Computed values

We ran LAK + defect scattering theory on a B interstitial (B<sub>i</sub>) in nickel monosilicide (space group Pnma, No. 62) (remark: not checked against measurements) and found that its residual resistivity in the dilute limit (averaged over directions) is 12.1 μΩ cm per at.%.
We ran r2SCAN+rVV10 on 2H-WS<sub>2</sub>:P (P63/mmc, [P] = 7.7×10²⁰ cm⁻³, 2.08% of S sites) (bulk layered crystal, periodic array of neutral dopants, at the undoped r2SCAN+rVV10 lattice, site symmetry 3m) (remark: not checked against measurements) and found that its mean nearest-neighbor distance of P is 2.427 Å, its displacement of P from the lattice site is 0.05 Å and its mean nearest-neighbor distance of the replaced atom in the undoped host is 2.409 Å.
We ran BEEF-vdW on rev-vdW-DF2 geometries on an ordered monolayer of the carboxylic acid C12H24O3 (R-COOH → RCOO* + H*, R = 11-hydroxyundecyl, H* on a surface anion) on clean alpha-Al<sub>2</sub>O<sub>3</sub> (0001) (2.56 molecules per nm², 1 per cell) (remark: this kind of calculation missed its lab check; such changes were mostly too negative) and found that its change in work function on coating (the step in the vacuum level, with no band bending) is -1.80 eV.
We ran collision-limit rate theory on PBE0-D3(BJ)//ωB97X-D3(BJ) on the protonolysis reaction CuI(g) + N<sub>2</sub>H<sub>4</sub>(g) → Cu(NH<sub>2</sub>NH)(g) + HI(g) (remark: the same calculation in ωB97M-V missed its lab check on rates; no saddle was found, and the real rate may be far lower; the pair may be trapped as a complex) and found that its log10 of an upper bound on the rate constant in cm³ molecule⁻¹ s⁻¹ (100 °C, high-pressure limit) is -35.1, its log10 of an upper bound on the rate constant in cm³ molecule⁻¹ s⁻¹ (200 °C, high-pressure limit) is -29.5, its log10 of an upper bound on the rate constant in cm³ molecule⁻¹ s⁻¹ (300 °C, high-pressure limit) is -25.9 and its log10 of an upper bound on the rate constant in cm³ molecule⁻¹ s⁻¹ (400 °C, high-pressure limit) is -23.3.
We ran harmonic transition-state theory on rev-vdW-DF2 on *SiH<sub>2</sub>I<sub>2</sub> → *SiH<sub>2</sub>I + *I over Mo(321) (remark: this method missed its lab check on barriers; it probably has a faster way to split; no saddle, as the path falls straight to the products; a reactant or product has no intact minimum; further bonds break past the saddle) and found that its log10 of the backward rate constant in s⁻¹ (300 °C, per site at unit coverages) is 12.6.
We ran ωB97M-V//ωB97X-D3(BJ) on the gas-phase dissociative ionization e⁻ + SnMeBr2 → SnMeBr⁺ + Br + 2 e⁻ (remark: not checked against measurements) and found that its thermochemical threshold energy at 0 K is 10.37 eV.
We ran DD-PBE0 on interstitial H in amorphous In-Ga-Zn oxide (In:Ga:Zn = 1:2:1) (remark: a learned potential made the glass; not checked against measurements; only 14 of 32 sites gave a value; in r2SCAN it would probably ionise first at some sites; a larger cell would probably lower r2SCAN's barrier at some sites) and found that its standard deviation over sites of the lowest single-hop barrier (charge -1, from H on metal to a hydroxyl) is 0.34 eV.
We ran rev-vdW-DF2 on the elementary step CNH<sub>2</sub>* + * → CNH* + H* on tetragonal MoSi<sub>2</sub>(112) with Si termination and found that its N-H distance in the transition state (breaking bond) is 1.47 Å, its magnitude of the transition state's imaginary frequency (rigid slab) is 1303 cm-1, its net Bader charge on the adsorbate in the transition state is -1.00 e and its zero-point correction to the forward barrier is -0.19 eV.
When solid Zr(C17H33N2Si2)(Me) (C17H33N2Si2 has SMILES CC(C)(C)[N-][Si](C)(C)c1cc[c-]([Si](C)(C)[N-]C(C)(C)C)c1) (molecular crystal, space group P21/c, 4 formula units per primitive cell) is calculated with r2SCAN-D4//rev-vdW-DF2 (remark: the same calculation in rev-vdW-DF2 missed its lab check on differences between like compounds), the static sublimation energy (no vibrations) is 106.4 kJ/mol, the sublimation enthalpy at 298 K (estimated as the static energy minus 2RT) is 101.4 kJ/mol and the D4 dispersion part of the static sublimation energy is 78.6 kJ/mol.
We ran CCSD(T)//PBE0-D3(BJ) on the gas-phase reaction AlMe(NH2)2 → AlMe(NH2) + NH2 (remark: not checked against measurements) and found that its bond dissociation enthalpy at 298 K is 449.8 kJ/mol.
We ran rev-vdW-DF2 on the band of the bend of OH bonded to Hf (one mode per cell) at the reacting site before the step OH* + aniline → NHPh* + H2O on hydroxylated m-HfO<sub>2</sub>(-111) (2.3 terminal OH and 2.3 μ-OH per nm²) (1.3 nm² cell) (remark: such values missed their lab check in r2SCAN+rVV10) and found that its harmonic wavenumber is 679 cm-1.
We ran transition-state theory on r2SCAN+rVV10 on the reaction [C4H9S]* + Ru(tmm)(CO)3 → [C4H9S]Ru(tmm)(CO)2* + CO (Ru(tmm)(CO)3 = tricarbonyl(trimethylenemethane)ruthenium) at a full inhibitor layer of butanethiol (bound by BuSH + OH* → C4H9S* + H2O; 2.7 per nm²), less one molecule per cell, on amorphous TiO<sub>2</sub> surface with an OH density of 4.1 nm⁻² (1.46 nm² cell, gas at 10 Pa) (remark: not checked against measurements; from a constrained structure, not a true saddle; one patch of a glass that a learned potential made; with estimated vibrations) and found that its Arrhenius activation energy of the reaction from the adsorbed state (250 °C) is 0.90 eV, its log10 of the prefactor of the reaction from the adsorbed state in s⁻¹ (250 °C) is 13.2, its log10 of the rate constant of the reaction from the adsorbed state in s⁻¹ (250 °C) is 4.5, its log10 of the reverse rate constant in s⁻¹ (250 °C) is 10.0 and its log10 of the reaction probability per collision (250 °C) is -8.3.